Simulation summary

* a-SiO$_{2}$ (4.1 OH/nm²), reaction O-H* + Ru(tmm)(CO)3 → O-Ru(CO)3(tmm·H)* (Ru(tmm)(CO)3 = tricarbonyl(trimethylenemethane)ruthenium) at a full inhibitor layer of (tert-butyl)(dimethylamino)dimethylsilane (bound by SiMe2(tBu)(NMe2) + H* → SiC6H15* + C2H7N; 2.1 per nm²), 1.45 nm² cell: ωB97M-V//r²SCAN+rVV10 (remark: not checked against measurements; from a constrained structure, not a true saddle; one patch of a glass that a learned potential made; the slab has a lower form) ΔE$_{TS}$ (vs. separated reactants) 1.12 eV, energy barrier with respect to the adsorbed state 1.86 eV, transition-state destabilization by the inhibitor (positive if raised), inhibited minus uninhibited surface at their respective best sites 0.99 eV
* bare Ru(0001), reaction HfCp(NMe2)3 → C11H22HfN3* + H* (by C-H scission; HfCp(NMe2)3 = (cyclopentadienyl)tris(dimethylamido)hafnium) at a full inhibitor layer of 3-hexyne (bound by hexyne → C6H9* + ½ H2; 3.2 per nm²), less one molecule per cell,, 1.57 nm² cell: r²SCAN+rVV10 (remark: not checked against measurements) ΔE$_{TS}$ (vs. separated reactants) 0.26 eV, energy barrier with respect to the adsorbed state 1.03 eV, transition-state destabilization by the inhibitor (positive if raised), inhibited minus uninhibited surface at their respective best sites 3.31 eV, reaction energy with the products still adsorbed, referenced to the separated reactants -0.28 eV
* a-Al$_{2}$O$_{3}$ (7.2 OH/nm²), reaction [C6H6N]* + GaMe3 → Me* + [C6H6N]GaMe2 (GaMe3 = trimethylgallium) at a full inhibitor layer of aniline (bound by aniline + OH* → C6H6N* + H2O; 4.5 per nm²), less one molecule per cell,, 1.11 nm² cell: optB88-vdW//r²SCAN+rVV10 (remark: not checked against measurements; an unconfirmed saddle; one patch of a glass that a learned potential made; the slab has a lower form) ΔE$_{TS}$ (vs. separated reactants) 0.25 eV, energy barrier with respect to the adsorbed state 1.27 eV
* bare (110) face of tungsten, reaction Mo(MeCp)(CO)2(NO) → O* + C8H7MoNO2* (Mo(MeCp)(CO)2(NO) = dicarbonyl(methylcyclopentadienyl)(nitrosyl)molybdenum) at a full inhibitor layer of acetic acid (bound by AcOH → C2H3O2* + ½ H2; 7.4 per nm²), less one molecule per cell,, 1.48 nm² cell: optB88-vdW//r²SCAN+rVV10 (remark: not checked against measurements) ΔE$_{TS}$ (vs. separated reactants) 1.05 eV, energy barrier with respect to the adsorbed state 1.67 eV
* a-Si$_{3}$N$_{4}$ with 4.3 NH$_{2}$/nm² and 4.3 NH/nm², reaction [C5H7O2]* + MoCl5 → Cl* + [C5H7O2]MoCl4 at a full inhibitor layer of acetylacetone (enol) (bound by Hacac + NH2* → C5H7O2* + NH3; 3.4 per nm²), 1.16 nm² cell: optB88-vdW//r²SCAN+rVV10 (remark: not checked against measurements; a higher saddle may lie on the way; from a constrained structure, not a true saddle; its edge-sharing tetrahedra may be unusually reactive; one patch of a glass that a learned potential made; the slab has a lower form) ΔE$_{TS}$ (vs. separated reactants) 2.43 eV, energy barrier with respect to the adsorbed state 3.97 eV